Simulation summary

Formula & Case & Functional & Remark & Average S nearest-neighbor distance [Å] & Shortest distance from S to an atom in its first coordination shell [Å] & Maximum S–ligand bond length [Å] & Displacement of the S atom from its ideal lattice site [Å] & Average first-shell distance around the replaced atom in the undoped lattice [Å] \\
\hline
P-4m2 GaAlAs$_2$ with 3.4×10²⁰ S atoms/cm³ occupying 1.56% of the As positions & ordered alloy, periodic array of neutral dopants, at the undoped r2SCAN lattice, site symmetry mm2 & r²SCAN & not checked against measurements & 2.478 & 2.403 & 2.554 & 0.03 & 2.457 \\